Simulation summary

transition-state theory on r2SCAN+rVV10 (no better than guessing on published processes) gives the initial uptake of bis(cyclopentadienyl)cobalt after the inhibitor (dimethylamino)trimethylsilane (100 Pa; a layer with a one-molecule gap in each cell wherever it stays) on pristine Co(0001) compared to a-SiO2 with a surface OH density of 4.1 per nm² (precursor partial pressure 10 Pa) (remark: this method missed its lab check on sticking probabilities; first steps on ideal surfaces, not a film's selectivity; one patch of a glass that a learned potential made; the slab has a lower form; this approach missed its lab check on selectivity; uptake on Co(0001) may be too high; uptake on SiO2 may be too high) a log10 of the uptake rate ratio of Co(0001) to SiO2 at 150 °C of 15.1 and a log10 of the uptake rate ratio of Co(0001) to SiO2 at 250 °C of 13.2.